V$_{6}$MgP$_{4}$ in P$\bar{6}$m2 by DFT-r2SCAN → DOS near E$_{F}$ (about ±0.4 eV) 0.793 states/eV per atom
Ga$_{2}$CuRh$_{2}$MnTi$_{2}$ in P$\bar{4}$m2, neutral vacancy on the Ga sublattice (V$_\text{Ga}$), 32-atom simulation cell by DFT-r2SCAN → DOS near E$_{F}$ (about ±0.4 eV) 0.487 states/eV per atom
Cd$_{2}$MgS$_{2}$Te in P3m1 by DFT-PBEsol → Hill-averaged shear modulus G$_{H}$ 15.47 GPa, Hill Young's modulus E$_{H}$ 42.08 GPa, C11 76.98 GPa, C12 38.81 GPa, C13 34.26 GPa, C33 81.53 GPa
B$_{4}$PAs$_{2}$Sb in R3m by DFT-HSE06 → calculated bandgap 1.16 eV
AlNbC in P4/nmm by DFT-r2SCAN → length of lattice vector a 3.170 angstrom, c-axis lattice parameter 7.801 angstrom, calculated density 5.587 g/cm3, nearest-neighbor distance averaged over all atoms 2.055 angstrom, separation of the closest pair of atoms 2.002 angstrom
Sn$_{7}$Ru$_{2}$La$_{3}$ in P2/m by DFT-r2SCAN → DOS near E$_{F}$ (about ±0.4 eV) 0.588 states/eV per atom
AuNaSe$_{2}$ in P2$_{1}$/c, neutral He interstitial (He$_\text{i}$), relative to the pure elements, supercell of 32 atoms by TM (remark: doubtful: it includes the strain energy of another functional's geometry) → formation energy 0.62 eV
InCu$_{2}$Ce in Fm$\bar{3}$m, (1 1 0) slab, film thickness 4.7 Å by LDA+SOC → net magnetic moment μ 0.22 μB/atom
Cr$_{4}$Mo in I4/m by r2SCAN+rVV10 (remark: doubtful: it includes the strain energy of another functional's geometry) → heat of formation 0.28 eV atom⁻¹
CuAg$_{3}$Co$_{3}$ in R3m, (11$\bar{2}$0) slab, film thickness 6.7 Å by DFT (LDA) → net magnetic moment μ 0.73 μB/atom
HfTi2Cr2N5 in R3m, Mo substituting for Ti (site 1 of 2), 1 in 8 by DFT-HSE06 → total spin moment m$_{s}$ of the cell 20.55 μ_B, largest local magnetic moment (spin contribution) 2.525 μ_B
Ga$_{2}$Pd$_{3}$Mn in P4/mmm, (1 1 0) slab, film thickness 6.6 Å by DFT-HSE06 (remark: doubtful: it includes the strain energy of another functional's geometry) → γ$_{surf}$ 0.96 J/m^2
Ir$_{3}$Nb$_{2}$Mg in P4/mmm, (1 1 0) slab, film thickness 8.2 Å by DFT-r2SCAN → nearest-neighbor distance averaged over all atoms 2.638 angstrom, slab thickness between the outermost nuclei 6.907 angstrom, separation of the closest pair of atoms 2.531 angstrom
NiPd$_{4}$ in I4/mmm by DFT-PBEsol (remark: doubtful: two programs disagree under PBEsol) → net magnetic moment μ 0.41 μB/atom
Ca5AuSi2 in Fmmm, Hf substituting for Ca (site 2 of 3), 1 in 20 by DFT-r2SCAN → length of lattice vector a 10.64 angstrom, lattice parameter b 10.74 angstrom, c-axis lattice parameter 14.97 angstrom, mean distance between the dopant and its 5 nearest neighbours 2.851 angstrom, ΔV/V (per-atom volumes) -1.954 %
CsRbPdSe2 in Imm2, (010) surface, 19.0 Å film by DFT-r2SCAN → ionization potential (IP) 4.01 eV
MoWSe$_{3}$Te in P$\bar{6}$m2 by r2SCAN+rVV10 → length of lattice vector a 3.356 angstrom, c-axis lattice parameter 26.84 angstrom
AlInCu$_{2}$Pt$_{2}$Ti$_{2}$ in P$\bar{4}$m2 by r2SCAN+SOC → DOS near E$_{F}$ (about ±0.4 eV) 0.409 states/eV per atom
Cd5ZnS2Se4 in Cm, neutral S interstitial, 36-atom cell, from the pure elements by DFT-HSE06 (remark: doubtful: it includes the strain energy of another functional's geometry) → formation energy 1.29 eV
Al$_{4}$PtCo$_{2}$Ru in R$\bar{3}$m, (11$\bar{2}$0) slab, film thickness 4.1 Å by DFT-HSE06 → calculated bandgap 0.00 eV
Al$_{8}$Cu$_{4}$Rh$_{3}$Co in Imm2 by TM (remark: doubtful: it includes the strain energy of another functional's geometry) → heat of formation -0.61 eV atom⁻¹
Mo$_{3}$TiSe$_{5}$Te$_{3}$ in P1 by MS-PBEl → DOS near E$_{F}$ (about ±0.4 eV) 0.363 states/eV per atom
AuCa$_{2}$O$_{2}$Br in R$\bar{3}$m by DFT-PBEsol (remark: without LO-TO splitting) → highest optical phonon frequency at Γ 600 cm-1
ScTiN in Pnma, (100) surface, 8.0 Å film by MS-PBEl (remark: doubtful: it includes the strain energy of another functional's geometry) → γ$_{surf}$ 1.69 J/m^2